Crystal; Symmetry; System; Functional; Remark; Result
FeSbTe; P21/c, monoclinic; (001)-oriented surface, 5.9 Å slab; GGA-PBEsol; -; maximum local spin moment 2.031 Bohr magnetons
perovskite InCrO3; -; (001)-oriented surface, 10.3 Å slab; HLE17; not the ground state; maximum local spin moment 3.017 Bohr magnetons
CdCo2F6; P-31m, trigonal; -; HSEsol; -; maximum local spin moment 2.733 Bohr magnetons
RhCo3Al4; P4/mmm; neutral Al-on-Rh antisite, 32-atom cell; SOGGA11; -; maximum local spin moment 0.015 Bohr magnetons
Rb2NaRuF6; Fm-3m, cubic; -; HSE; -; maximum local spin moment 0.881 Bohr magnetons
SrAlSiN3; P21, monoclinic; neutral silicon-on-aluminum antisite (Si_Al), 48-atom supercell; DD-r2SCANH; doubtful; maximum local spin moment 0.024 Bohr magnetons
MnAlSi; I4mm, tetragonal; (110)-oriented surface, 6.4 Å slab; optPBE-vdW; -; maximum local spin moment 1.915 Bohr magnetons
CsMnInCl6; P312, trigonal; (11-20)-oriented surface, 9.8 Å slab; GGA-PBEsol; -; maximum local spin moment 4.422 Bohr magnetons
MoMnAs; F-43m, cubic; (110)-oriented surface, 9.9 Å slab; r2SCAN+rVV10; doubtful; maximum local spin moment 3.114 Bohr magnetons
MnCrF5; C2/c, monoclinic; -; LDA; -; maximum local spin moment 4.802 Bohr magnetons
Fe2Co5Pd5; C2/m, monoclinic; -; HSE; -; maximum local spin moment 3.531 Bohr magnetons
La2ZnCrO6; R-3, rhombohedral; -; PBEsol+SOC; -; "maximum local spin moment 1.884 Bohr magnetons; maximum absolute local orbital moment 0.061 Bohr magnetons"
NbSb13Te21; R3; -; rVV10; -; maximum local spin moment 1.294 Bohr magnetons
CrBr2; P42/mnm, tetragonal; -; vdW-DF-cx; -; maximum local spin moment 3.960 Bohr magnetons
MoO3-II; -; bismuth replacing molybdenum (Bi_Mo), 12.5% Bi doping; r²SCAN; doubtful: differences from other cells or methods may come from unequal k-meshes, smearings or other settings; maximum local spin moment 0.558 Bohr magnetons
Cs2IrFCl5; I4mm; -; HSE; -; maximum local spin moment 0.675 Bohr magnetons
Gd3CuO6; P-1, triclinic; (110)-oriented surface, 11.8 Å slab; HISS; -; maximum local spin moment 6.918 Bohr magnetons
LiFeO3; Pnna, orthorhombic; (100)-oriented surface, 4.8 Å slab; r2SCAN+rVV10; "not the ground state; doubtful: the result may have an error that comes from the set-up or the analysis"; maximum local spin moment 2.103 Bohr magnetons
HoH2O2Cl; P21/m, monoclinic; -; PBEsol+SOC; -; "maximum local spin moment 3.740 Bohr magnetons; maximum absolute local orbital moment 3.580 Bohr magnetons"
NiBi2F8; C2/m, monoclinic; -; LDA+U; not the ground state; maximum local spin moment 1.810 Bohr magnetons
CaZrFe4Si4; P4/mmm; -; OFR2; doubtful; maximum local spin moment 0.550 Bohr magnetons
ZB InAs; -; silicon replacing arsenic (Si_As), 1/16 substitution; HSE; -; maximum local spin moment 0.131 Bohr magnetons
SrReF6; Fm-3m, cubic; (110)-oriented surface, 9.2 Å slab; r²SCAN; -; maximum local spin moment 1.746 Bohr magnetons
Mn3Co4Pt; P-4m2, tetragonal; -; r²SCAN; doubtful; maximum local spin moment 3.946 Bohr magnetons
KGdTe4; P4/nbm, tetragonal; (100)-oriented surface, 10.1 Å slab; HSE12s; -; maximum local spin moment 7.122 Bohr magnetons
Sc5Co4Sn; P4/mmm, tetragonal; (110)-oriented surface, 8.7 Å slab; HSE12s; doubtful; maximum local spin moment 1.779 Bohr magnetons
Ca2CuAgCoO2S2; I-4m2, tetragonal; -; r²SCAN; doubtful; maximum local spin moment 2.196 Bohr magnetons
ErTlSe2; R-3m; (11-20) surface, 4.1 Å film; HSE; -; maximum local spin moment 2.973 Bohr magnetons
cotunnite-type MnF2; Pnma, orthorhombic; (001)-oriented surface, 10.3 Å slab; HSEsol; not the ground state; maximum local spin moment 4.415 Bohr magnetons
Rh2Cu; P-3m1; Co substituting for Cu, 1 in 9; HSE; -; maximum local spin moment 2.589 Bohr magnetons
MnAu4Ag; P4/mmm, tetragonal; (101)-oriented surface, 9.4 Å slab; HSEsol; not the ground state; maximum local spin moment 4.508 Bohr magnetons
Rb2PuCl6; P-3m1, trigonal; (10-10)-oriented surface, 18.8 Å slab; GGA-PBEsol; -; maximum local spin moment 3.947 Bohr magnetons